Formula & System & Functional & Remark & Result \\
\hline
Ge–H bond cleavage in the germanium cluster model Ge(GeH3)2F-H by OH⁻ in aqueous solution & 3 additional explicit water molecules, 1 M etchant, associative mechanism & B3LYP-D4/C-PCM & this method missed its lab check; rough, as its top isn't a saddle; ωB97M-V's barriers for Ge and SiGe are far above those from measured etch rates & Gibbs energy rise at 25 °C (between the two points that set ωB97M-V's barrier) 106.3 kJ/mol \\
gas-phase reaction RuO4 + Si(CH3)(OSiH3)3 → RuO3(OSi(OSiH3)3)(CH3) & second reactant: a molecular model of a methyl; surface modeled: a low-k organosilicate & PW6B95-D3(BJ)//ωB97X-D3(BJ) & not checked against measurements; a species has a lower, rearranged form & reaction enthalpy at 298 K -27.6 kJ/mol \\
MoO(OH) bound to the silicon-terminated (10-11) face of hexagonal-phase MoSi2 & - & optB88-vdW//rev-vdW-DF2 & the same calculation in rev-vdW-DF2 missed its lab check & formation energy (against Mo(s), H2O(g) and H2(g)) -2.07 eV \\
aqueous-phase scission of the silicon–oxygen bond in Si(OH)3-OSiH3 (a molecular model for SiO2) by the F⁻ ion & 1 further explicit water, etchant at 1 mol/L, associative path & B3LYP-D4/C-PCM & this method missed its lab check; with so few waters the separated reactants lie too high, so the etchant seems too reactive & Gibbs energy rise at 25 °C (between the two points that set ωB97M-V's barrier) 33.9 kJ/mol \\
4H-SiC & H in an interstitial position neighboring N in an interstitial position, 4H polytype, charge +1, Cs symmetry, local vibrational mode: the 4th highest of 5, a bend or wag of H across its bond to C & r²SCAN & - & share of the mode's kinetic energy (on the defect's H) 0.94; share of the mode's kinetic energy (on a C 1.09 Å from the defect's H) 0.03; angle of the motion from the c axis (for the defect's H) 90 degrees \\
cyclo[CCCH2CHCCCHCH2]* on Rh(211) & - & RPBE//rev-vdW-DF2 & the same calculation in rev-vdW-DF2 missed its lab check & formation energy (against CH4(g) and H2(g)) 10.79 eV \\
IrF* → Ir* + F* on O-precovered Ir(211) (11.0 O/nm²) & lateral cell area: 1.09 nm² & harmonic transition-state theory on optB88-vdW//rev-vdW-DF2 & the same calculation in rev-vdW-DF2 missed its lab check on clean surfaces' barriers; the layer rearranges into a higher form than its reference, and a lower one may exist; the barrier may be too high, as the path starts above the reactants' lowest state; the search may have missed a lower arrangement of the layer & log10 of the forward rate constant in s⁻¹ (200 °C) 7.5; log10 of the forward rate constant in s⁻¹ (300 °C) 8.2; log10 of the forward rate constant in s⁻¹ (400 °C) 8.8 \\
[RuF5(OH)]³⁻ in aqueous solution & geometry: octahedral, multiplicity: 2 & B3LYP-D4/C-PCM with no outer waters & - & O-H bond length of the most positive H 0.971 Å; zero-point energy 54.8 kJ/mol; coordination number of Ru 6 \\